First-principles data

Compound  Symmetry  Case  Functional  Remark  Result
ScPd6Ge2  P-62m  on the lattice of ScPd6Sn2  DFT-r2SCAN  -  average nearest-neighbor distance 2.643 Å; average distance from the Ge site to its 11 nearest neighbors 2.831 Å
tetragonal Al7Ni3Pt2Co2  #123  +2% (001) biaxial strain, out-of-plane dimension fixed  DFT-PBEsol  -  average nearest-neighbor distance 2.526 Å; shortest Co–neighbor distance in the first coordination shell 2.486 Å; largest Co–ligand distance in the first coordination shell 2.508 Å
c-BN  -  under +1.2% shear between [110] and [001]  DFT-HSE06  -  average nearest-neighbor distance 1.550 Å; shortest N–neighbor distance in the first coordination shell 1.550 Å; largest N–ligand distance in the first coordination shell 1.566 Å
monoclinic ordered InSbS1.5Te1.5  #10  in the Bi2Sb2S3Te3 lattice  r²SCAN+D3(BJ)  -  average nearest-neighbor distance 2.740 Å; average distance from the In site to its 6 nearest neighbors 2.868 Å
MoC2  P6/mmm  on the lattice of MoB2  DFT-r2SCAN  -  average nearest-neighbor distance 1.966 Å; average distance from the C site to its 3 nearest neighbors 1.744 Å
TaAg6Al5  Cmmm  on the lattice of TaRu6Al5  DFT-PBEsol  -  average nearest-neighbor distance 2.522 Å; average distance from the Ag site to its 14 nearest neighbors 2.782 Å
orthorhombic TiBr2Cl  #38  +1% (100) biaxial strain, out-of-plane dimension fixed  HSE06+D3  -  average nearest-neighbor distance 2.466 Å; shortest Br–neighbor distance in the first coordination shell 2.505 Å; largest Br–ligand distance in the first coordination shell 2.597 Å
tetragonal GaCd2CuS4  #121  -1.5% [001] uniaxial strain, lateral dimensions fixed  DFT-HSE06  -  average nearest-neighbor distance 2.357 Å; shortest S–neighbor distance in the first coordination shell 2.291 Å; largest S–ligand distance in the first coordination shell 2.520 Å
tetragonal Cu7Ir  #123  under +3.6% shear between [100] and [001]  DFT-r2SCAN  -  average nearest-neighbor distance 2.494 Å; shortest Ir–neighbor distance in the first coordination shell 2.552 Å; largest Ir–ligand distance in the first coordination shell 2.633 Å
orthorhombic Ni2Co3Ti  #38  in the FeCo3Ni2 lattice  DFT-PBEsol  -  average nearest-neighbor distance 2.419 Å; average distance from the Ti site to its 12 nearest neighbors 2.477 Å
tetragonal CoLaGe  #129  in the LaCoSi lattice  DFT-PBEsol  -  average nearest-neighbor distance 2.575 Å; average distance from the Ge site to its 4 nearest neighbors 2.362 Å
RbCuSi2  P42/mmc  -  DFT-HSE06  doubtful: two programs disagree under PBEsol  average nearest-neighbor distance 2.588 Å; c 8.610 Å